First-principles data

Task: estimate the r2SCAN+rVV10 result for NaGdBr4 (space group P-1) (remark: the crystal is unstable).
Answer: Vox vs. Na 3.49 V, reduction potential vs. Na 1.31 V and ESW width vs Na 2.18 V

Task: estimate the r2SCAN+rVV10 result for GdNaBr3Cl (space group P-1) (remark: the crystal is unstable).
Answer: Vox vs. Na 3.49 V, reduction potential vs. Na 1.41 V and ESW width vs Na 2.08 V

Task: estimate the r2SCAN meta-GGA result for Na3PO4 (space group I-42d) (metal: Na, start: crystal) (remark: the crystal is unstable).
Answer: Vox vs. Na 3.00 V